Computed values

We ran PET-OMAD-S (machine-learned potential) on AlInSe2 [R3m, #160] and found that its E_form is -0.61 eV/atom.

We ran DFT (r2SCAN) on MoPt7 [P-6m2, #187] and found that its E_form is -0.09 eV/atom.

When CdI6Mg2 [C2/m, #12] is calculated with r²SCAN+D3(BJ), the E_form is -1.29 eV/atom.

We ran hybrid DFT (HSE06) on CuInNiPd [Pmmm, #47] and found that its E_form is -0.30 eV/atom.

When Ba3Ga2O6 [R-3c, #167] is calculated with SevenNet-0+D3(BJ) (machine-learned potential), the E_form is -2.41 eV/atom.

We ran DFT (LDA) on Na2BeSnP2 [P3m1] and found that its E_form is -0.38 eV/atom.

When 3C-CSi is calculated with DFT (PBEsol), the E_form is -0.27 eV/atom. Experiment gives it a formation enthalpy of -65.3 kJ/mol (β, cubic, 298 K).

We ran PET-OMAD-S (machine-learned potential) on Al4As3Na4P [P1, #1] and found that its E_form is -0.42 eV/atom.

When CaPt2SiZn [P4/nmm, #129] is calculated with AM05, the E_form is -0.85 eV/atom.

We ran DFT (r2SCAN) on PtPdSi [F-43m] and found that its E_form is -0.72 eV/atom.

We ran hybrid DFT (HSE06) on As2CaLaPd2 [P-3m1, #164] (remark: doubtful: it includes the strain energy of another functional's geometry) and found that its E_form is -1.32 eV/atom.

When AlGa2InP4 [I-4, #82] is calculated with hybrid DFT (HSE06), the E_form is -0.51 eV/atom.

We ran hybrid DFT (HSE06) on CoCuLuP2 [I-4m2, #119] (remark: doubtful: it includes the strain energy of another functional's geometry) and found that its E_form is -0.71 eV/atom.

When Mg7Se6Te [R3m, #160] is calculated with DFT (r2SCAN), the E_form is -1.40 eV/atom.

We ran PET-MAD-S 1.6 (machine-learned potential) on AgAuSe4SiZn [I-4, #82] and found that its E_form is -0.36 eV/atom.

When Mg6Mo [Fm-3m, #225] is calculated with MS-PBEl, the E_form is 0.30 eV/atom.

We ran RPA@r²SCAN on Ni2RuSi2 [I4/mmm, #139] and found that its E_form is -0.15 eV/atom.

We ran MACE-MPA-0 (machine-learned potential) on Sc3HfAg4 [P4/mmm] and found that its E_form is -0.19 eV/atom.

We ran MS-PBEl on CGeSi6 [R3m, #160] (remark: doubtful: it includes the strain energy of another functional's geometry) and found that its E_form is 0.24 eV/atom.

We ran DFT (r2SCAN) on In5Pd [P4/mmm, #123] and found that its E_form is -0.24 eV/atom.

When Cl6MgSn [P312, #149] is calculated with PBEsol+D3, the E_form is -1.45 eV/atom.

We ran hybrid DFT (HSE06) on In2O8Zn5 [I-4m2, #119] and found that its E_form is -1.42 eV/atom.

We ran PBEsol+D3(BJ) on GeTe2 [P41212, #92] (remark: doubtful: it includes the strain energy of another functional's geometry) and found that its E_form is 0.18 eV/atom.

When AgCS3 [R-3c, #167] is calculated with DFT (PBEsol), the E_form is 0.22 eV/atom.

We ran DFT (PBEsol) on Ag3AuO6 [P1] (remark: doubtful: two programs disagree under PBEsol) and found that its E_form is -0.11 eV/atom.

We ran DFT (r2SCAN) on FeCoSi [P63/mmc] (remark: doubtful) and found that its E_form is -0.25 eV/atom.

We ran SevenNet-l3i5 (machine-learned potential) on AuPbTeF [P4/nmm] and found that its E_form is -0.92 eV/atom.

We ran DFT (PBEsol) on Pt2Ge3 [P-3m1] and found that its E_form is -0.25 eV/atom.

We ran MS-B86bl on B5GaP6 [P3m1, #156] (remark: doubtful: it includes the strain energy of another functional's geometry) and found that its E_form is -0.31 eV/atom.

When Co4Mn3Pt3 [P3m1, #156] is calculated with vdW-DF2 (remark: doubtful: the run may have ended in a false, metastable or unconverged electronic or spin state), the E_form is 0.05 eV/atom.

We ran MACE-MPA-0 (machine-learned potential) on MgHgZn2Te2Se2 [P1] and found that its E_form is -0.60 eV/atom.

We ran WC on TiTcPtAl [F-43m] and found that its E_form is -0.85 eV/atom.